tetragonal Ca₄ZnO₅ (space group I4), (110)-oriented surface, thickness t = 10.4 Å | HSE06 | average distance from each atom to its closest neighbor 2.182 Å | film thickness t from the outermost nuclear positions 9.192 Å | smallest interatomic separation 2.035 Å
tetragonal Pt₈In (space group I4/mmm), (001)-oriented surface, thickness t = 5.9 Å | r2SCAN | average distance from each atom to its closest neighbor 2.743 Å | film thickness t from the outermost nuclear positions 4.490 Å | smallest interatomic separation 2.719 Å
tetragonal Y₄ZnAl (space group P4/mmm), (101)-oriented surface, thickness t = 10.1 Å | r2SCAN | average distance from each atom to its closest neighbor 3.059 Å | film thickness t from the outermost nuclear positions 9.080 Å | smallest interatomic separation 2.994 Å
Y6AlSb2 (space group P-62m), (10-10) surface, 14.1 Å film | r2SCAN | average distance from each atom to its closest neighbor 3.077 Å | film thickness t from the outermost nuclear positions 12.17 Å | smallest interatomic separation 3.005 Å
tetragonal MnCoSn₄ (space group I422), (100)-oriented surface, thickness t = 12.9 Å | PBEsol | average distance from each atom to its closest neighbor 2.632 Å | film thickness t from the outermost nuclear positions 11.97 Å | smallest interatomic separation 2.559 Å
trigonal Ca₂MgIn₆ (space group P3̄m1), (112̄0)-oriented surface, thickness t = 9.6 Å | r2SCAN | average distance from each atom to its closest neighbor 3.016 Å | film thickness t from the outermost nuclear positions 9.326 Å | smallest interatomic separation 2.863 Å
Al3PAs2 (space group C2), (100) surface, 5.9 Å film | HSE06 | average distance from each atom to its closest neighbor 2.373 Å | film thickness t from the outermost nuclear positions 4.521 Å | smallest interatomic separation 2.325 Å
La2Au (space group Pnma), (001) surface, 9.4 Å film | r2SCAN | average distance from each atom to its closest neighbor 2.994 Å | film thickness t from the outermost nuclear positions 7.901 Å | smallest interatomic separation 2.935 Å